First-principles data

Crystal & Space group & Case & Theory & Remark & Result \\
\hline
InNbO$_{4}$ & C2/c, No. 15 & - & vdW-DF2 & doubtful: it includes the strain energy of another functional's geometry & enthalpy of formation -2.43 eV atom⁻¹ \\
Sc$_{4}$ZrTaCo$_{6}$ & I4/mmm, No. 139 & - & optPBE-vdW & - & volume 15.5 Å³/atom \\
NiHfAs$_{2}$(100) slab & P4/nmm, No. 129 & 5.7 Å film & LDA & - & surface energy σ 1.59 J/m2 \\
Sc$_{3}$Sb$_{2}$S(11$\bar{2}$0) slab & P$\bar{3}$m1, No. 164 & 7.8 Å film & r2SCAN+SOC & - & electron work function 3.93 eV \\
Ga$_{4}$P$_{3}$Sb & Amm2, No. 38 & $\mathrm{As_{Sb}}$, 1 in 4 & HSE06 & - & calculated largest energy gap near the Fermi level 1.169 eV; calculated HOMO-LUMO gap 1.169 eV \\
In$_{2}$S$_{3}$ & Cm, No. 8 & $\mathrm{V_{S}}^{0}$ (2-fold site), 35-atom cell & r2SCAN & - & mean outward relaxation of the nearest neighbours around the defect -0.359 angstrom; maximum atomic displacement in the host lattice 0.470 angstrom \\
HgZn$_{5}$S$_{4}$Te$_{2}$ & R3, No. 146 & $\mathrm{Cl_{S}}$ (site 1 of 2), 1 in 8 & r2SCAN & - & substitution energy E$_{sub}$ 0.40 eV \\
Pb$_{8}$S$_{4}$SeTe$_{3}$ & P$\bar{1}$, No. 2 & $\mathrm{Se_{Pb}}^{0}$ (site 1 of 4), 32-atom cell, from the pure elements & r2SCAN & - & E$_{f}$ 2.22 eV \\
Sc4Pt3Ga & R-3m & neutral Pt vacancy (8-fold site), 32-atom cell & PBEsol & - & DOS near E$_{F}$ (about ±0.4 eV) 0.659 states/eV per atom \\
Sr4SiGe3F4 & Pm & - & HSE06 & - & enthalpy of formation -2.24 eV atom⁻¹ \\
Mg$_{2}$La & P6$_{3}$/mmc, No. 194 & $\mathrm{Al_{Mg}}$ (site 1 of 2), 1 in 24 & PBEsol & - & DOS near E$_{F}$ (about ±0.4 eV) 1.068 states/eV per atom \\
K$_{2}$MoO$_{2}$S$_{2}$(001) slab & C2/c, No. 15 & 4.1 Å film & WC & doubtful: it includes the strain energy of another functional's geometry & surface energy σ 0.16 J/m2 \\